First-principles data

Within r2SCAN+rVV10, the reaction B2H6(g) → BH3* + BH3(g) (dissociative adsorption) at the two atoms of one dimer (bare Si and bare Si) on H-precovered Si₀.₂₅Ge₀.₇₅(001)-(2×1), reaction site excepted, under −3.0% epitaxial strain to match Si (surface supercell of 2.36 nm²) (remark: one random arrangement of the alloy) is found to have a length of the new B-Si bond in the product of 2.26 Å.